Compound, Space group, System, Theory, Result, observed
BiAuBa2, No. 225, on the lattice of Ba2AuSb, GW (G₀W₀@r2SCAN), computed minimum direct energy gap 1.308 eV, -
Sc3In3Ga2N8, P2/m, +2.4% biaxial strain in the (010) plane, PET-OMat-S+D3(BJ) (machine-learned potential), volume 11.8 Å^3/atom, -
Ga2Cu2Se3S, No. 5, at 3 GPa, DFT-HSE06, volume 20.5 Å^3/atom, -
SrSiF, No. 166, -, DFT (LDA), E_f -2.26 eV atom⁻¹, -
Cu2PbSrAs2, No. 164, -, DFT-HSE06, single-crystal elastic constant C44 34.60 GPa; Poisson's ratio from the Hill-averaged bulk and shear moduli 0.253; longitudinal acoustic velocity (polycrystalline average) 3.988 km s⁻¹; polycrystalline transverse sound velocity 2.293 km s⁻¹; Debye temperature (elastic) 270.4 K, -
Ca2NaSbO, No. 123, -, mBEEF, effective mass of electrons 0.22 m0, -
Ga2Se3, C2/m, -, revM06, computed Eg 3.50 eV, Ga2Se3 (phase not stated): band gap 1.9 eV
TaRhBa2O6, No. 225, -, DFT-PBEsol, volume 13.0 Å^3/atom, -